{"formula": "otherwise H-covered Si(001)-2×1", "case": "reaction SiH2CH3* + H* → SiH2* + CH4(g) (elimination from an adsorbed fragment; the group's CH3 leaves with the other site's H) at the two atoms of one dimer (Si-SiH2CH3 and Si-H), 2.36 nm² cell", "xc": "transition-state theory on rev-vdW-DF2//r2SCAN+rVV10", "remark": "not checked against measurements; may be too high, as the path was followed without spin", "log₁₀ of the first-order rate constant for barrier crossing at 400 °C, in s⁻¹": -7.1, "log₁₀ of the first-order rate constant for barrier crossing at 600 °C, in s⁻¹": -2.5, "log₁₀ of the first-order rate constant for barrier crossing at 800 °C, in s⁻¹": 0.3, "log₁₀ of the first-order rate constant for barrier crossing at 1000 °C, in s⁻¹": 2.3}
{"formula": "H/Si0.5Ge0.5(100)-(2×1) with 1 H on every dimer atom", "case": "reaction Si-H* + Hf(NEtMe)4 → Si-Hf(NEtMe)3* + HNEtMe (ligand exchange on a hydrogen-ended surface), 1.22 nm² cell", "xc": "transition-state theory on rev-vdW-DF2//r2SCAN+rVV10", "remark": "not checked against measurements; a lower path may exist; one random arrangement of the alloy; the products lie above the transition state", "log10 of the rate coefficient in s⁻¹ for crossing the barrier out of the adsorbed state at 100 °C": 5.4, "log10 of the rate coefficient in s⁻¹ for crossing the barrier out of the adsorbed state at 200 °C": 6.9, "log10 of the rate coefficient in s⁻¹ for crossing the barrier out of the adsorbed state at 300 °C": 7.9, "log10 of the rate coefficient in s⁻¹ for crossing the barrier out of the adsorbed state at 400 °C": 8.7}